Task: estimate the MS0 result for the (11-20) surface of Cs2NaMnH6 (P-3m1) (9.3 Å film).
Answer: net spin moment 0.2 Bohr magnetons per atom

Q: What does DFT-PBEsol give for a NpRu$_{2}$Si$_{2}$(100) slab (I4/mmm, tetragonal) (t$_{film}$ = 8.2 Å)?
A: The net spin moment is 0.7 Bohr magnetons per atom.

Task: estimate the BEEF-vdW result for a La$_{2}$CoCuO$_{6}$(11$\bar{2}$0) slab (R$\bar{3}$, rhombohedral) (t$_{film}$ = 10.9 Å).
Answer: net spin moment 0.2 Bohr magnetons per atom

Task: estimate the mBEEF result for CrSb$_{3}$S$_{8}$ (R$\bar{3}$m, rhombohedral).
Answer: net spin moment 0.2 Bohr magnetons per atom

Task: estimate the DFT-r2SCAN result for the (110) surface of Ti3VCo4 (P4/mmm) (4.1 Å film) (remark: doubtful).
Answer: net spin moment 0.1 Bohr magnetons per atom

Q: What does DFT-r2SCAN give for the (110) surface of RhCoNiAl3 (P4mm) (4.1 Å film)?
A: The net spin moment is 0.2 Bohr magnetons per atom.

Task: estimate the DFT-PBEsol result for a film, in (100) orientation, of Fe$_{2}$CoPdNi$_{2}$ (thickness: approx. 11 Å, indexing: ordered cell, substitution: Ir for outermost Ni).
Answer: net spin moment 1.4 Bohr magnetons per atom

Task: estimate the BLYP result for a CoNi$_{5}$(101) slab (P4/mmm, tetragonal) (t$_{film}$ = 11.9 Å).
Answer: net spin moment 0.8 Bohr magnetons per atom

Q: What does DFT-PBEsol give for a Pt$_{5}$Ni$_{4}$Cu(110) slab (P4/mmm, tetragonal) (t$_{film}$ = 7.6 Å)?
A: The net spin moment is 0.4 Bohr magnetons per atom.

Q: What does DFT-PBEsol give for GdSn$_{2}$ (Cmcm, orthorhombic)?
A: The net spin moment is 2.3 Bohr magnetons per atom.

Task: estimate the vdW-DF-cx result for a NiFe(100) slab (P4/nmm, tetragonal) (t$_{film}$ = 3.7 Å).
Answer: net spin moment 1.7 Bohr magnetons per atom

Task: estimate the DFT-r2SCAN result for YTiF$_{6}$ (Fm$\bar{3}$m, cubic).
Answer: net spin moment 0.1 Bohr magnetons per atom

Task: estimate the DFT (LDA) result for TaVGe (P-62m).
Answer: net spin moment 0.3 Bohr magnetons per atom

Task: estimate the DFT-PBEsol result for the (100) face of CoGe (cobalt monogermanide) (Pnma, orthorhombic) (t$_{film}$ = 8.0 Å).
Answer: net spin moment 0.4 Bohr magnetons per atom

Q: What does PBEsol+SOC give for the (100) surface of YMn2PN (Cmcm) (3.6 Å film)?
A: The net spin moment is 1.6 Bohr magnetons per atom.

Task: estimate the DFT-HSE06 result for a (10-10) film of BaRh2In (about 12 Å thick (on the ordered crystal's own axes), with Co for the outermost Rh).
Answer: net spin moment 0.5 Bohr magnetons per atom